Calculated properties

We ran ωB97M-V//r2SCAN+rVV10 on the reaction O-H* + ZnEt2 → O-ZnEt* + C2H6 (ZnEt2 = diethylzinc) on amorphous HfO2 film surface with an areal OH density of 6.7/nm² (1.19 nm² cell) (remark: not checked against measurements; one patch of a glass that a learned potential made) and found that its reaction energy (from the separated reactants to the adsorbed products) is -2.22 eV, its reaction energy (from the separated reactants to the separated products) is -1.89 eV, its reaction energy (from the separated reactants to the separated products, with the surface annealed) is -2.01 eV and its desorption energy of the gaseous product is 0.33 eV.

When the reaction RuCp2 → Ru(C5H5)* + C5H5* (RuCp2 = bis(cyclopentadienyl)ruthenium) on H/Si0.5Ge0.5(100)-(2×1) (two H per dimer, one on each atom) (1.22 nm² cell) is calculated with rev-vdW-DF2//r2SCAN+rVV10 (remark: not checked against measurements; one random arrangement of the alloy; other bonds change too), the reaction energy (from the separated reactants to the adsorbed products, with the surface annealed) is 1.40 eV.

We ran rev-vdW-DF2//r2SCAN+rVV10 on the reaction [C4H9S]* + Hf(NO3)4 → NO3* + [C4H9S]Hf(NO3)3 at a full inhibitor layer of butanethiol (bound by BuSH → C4H9S* + ½ H2; 6.1 per nm²), less one molecule per cell, on bare W(110) surface (1.48 nm² cell) (remark: not checked against measurements; other bonds change too; the reference layer relaxed to a lower form) and found that its reaction energy (from the separated reactants to the separated products) is -4.82 eV.

We ran optB88-vdW//r2SCAN+rVV10 on the reaction [C4H9S]* + Ru(EtCp)(NC4H4) → EtCp* + [C4H9S]Ru(NC4H4) (Ru(EtCp)(NC4H4) = (ethylcyclopentadienyl)(pyrrolyl)ruthenium) at a full inhibitor layer of butanethiol (bound by BuSH → C4H9S* + ½ H2; 6.1 per nm²), less one molecule per cell, on bare Cu(111) surface (1.48 nm² cell) (remark: not checked against measurements) and found that its reaction energy (from the separated reactants to the separated products) is 2.67 eV.